Q: What does r2SCAN give for a Si vacancy with added 2 H near the interface of nitrided SiO2 on 4H-SiC(11-20) (2.2 Å into the 4H-SiC from interface 1) (remark: one site in one model; this method missed its lab check)?
A: The C-H bond length (charge state -1) is 1.091 Å, the harmonic C-H stretch wavenumber (charge state -1) is 3075 cm-1, the anharmonic C-H stretch wavenumber (charge state -1) is 2943 cm-1, the harmonic C-D stretch wavenumber (charge state -1) is 2258 cm-1 and the anharmonic C-D stretch wavenumber (charge state -1) is 2186 cm-1.